{"formula": "ScAl₇N₈", "sg": "Cm", "case": "Ru_Al, atomically ordered alloy, substitution at the 2a Wyckoff site, 4 neighbouring N atoms, average site–N distance 1.91 Å", "xc": "DFT-r2SCAN", "remark": "this charge state isn't settled", "shortest Ru–N bond length, q = -1 [Å]": 2.11, "Ru dopant offset from the lattice site at q = -1 [Å]": 0.13}